DFT results

compound	symmetry	method	DOS near EF (about ±0.4 eV) [states/eV per atom]
orthorhombic V₁₅Ta	Cmmm	DFT (LDA)	1.632